At the PBE+rVV10L level, In4Te2SeS (P3m1) (+0.5% uniaxial strain along [11-20]) (remark: doubtful: the gap is so narrow that the bands may be crossed or inverted) shows a calculated VBM–CBM gap of 0.1 eV.